At the DFT-r2SCAN level, CeMg7NiIn (Immm) shows an E$_{f}$ of -0.09 eV per atom. According to DFT-r2SCAN, RbCu$_{2}$TaSe$_{4}$ (Ama2, #40) has an E$_{f}$ of -0.89 eV per atom. At the r²SCAN+U level, Pb2MnWO6 (R-3, no. 148) shows an E$_{f}$ of -1.87 eV per atom. At the r²SCAN+rVV10 level, SmNdN2 (R-3m) shows an E$_{f}$ of -1.73 eV per atom. According to r²SCAN+U, Rb$_{2}$MnBr$_{5}$ (P4/mmm, #123) has an E$_{f}$ of -1.30 eV per atom. According to DFT-PBE, beta-W-type Nb$_{3}$In has an E$_{f}$ of 0.02 eV per atom. At the DFT-r2SCAN level, LaCoC$_{2}$ (Cc, #9) shows an E$_{f}$ of -0.31 eV per atom. At the rev-vdW-DF2 level, SiBr$_{2}$F$_{2}$ (Fdd2, #43) shows an E$_{f}$ of -1.95 eV per atom. According to HSE06+D3, AgInSiTe$_{4}$ (I$\bar{4}$, #82) has an E$_{f}$ of -0.23 eV per atom. According to DFT-r2SCAN, LiSrSF (P4/nmm, #129) has an E$_{f}$ of -2.78 eV per atom. According to DFT-r2SCAN, MnFeGaO$_{4}$ (Imma, #74) has an E$_{f}$ of -1.92 eV per atom. According to r²SCAN+U, NaLa$_{2}$FeO$_{6}$ (P2$_{1}$/c, #14) has an E$_{f}$ of -2.66 eV per atom. According to r²SCAN+U, Sr$_{4}$FeO$_{5}$ (Pmn2$_{1}$, #31) has an E$_{f}$ of -2.73 eV per atom. At the DFT-r2SCAN level, Al2SiO2N2 (Pm) shows an E$_{f}$ of -2.23 eV per atom. According to DFT-PBEsol, Lu$_{6}$Co$_{6}$Ni$_{16}$Al (Fm$\bar{3}$m, #225) has an E$_{f}$ of -0.34 eV per atom. At the r²SCAN+rVV10 level, Ir$_{3}$SbS$_{7}$ (R3, #146) shows an E$_{f}$ of -0.47 eV per atom.